Computed values

amorphous InGaZnO4 (cooled at 270 K/ps), O atom (bonded to 2 In and 1 Ga; 3.09 Å from the defect) at an O vacancy holding one H (charge -1; as H on metal; the missing O was bonded to 2 In and 2 Zn; nearest metals Zn at 1.8 Å, In at 2.1 Å, Zn at 2.1 Å, In at 2.4 Å and Ga at 3.3 Å) / DFT (r2SCAN) (remark: not checked against measurements; a learned potential made the glass; it may ionize in a larger cell; metals trap two of the electrons, and in HSE06 such forms are almost never as stable as charge +1; without the cell's charged background, about 0.2 eV higher per unit of positive charge; with the core hole its sign may differ) / initial-state O 1s binding-energy shift (relative to its element's mean in the defect-free film) -0.71 eV / initial-state O 1s binding-energy shift (relative to the same atom without the defect) 0.09 eV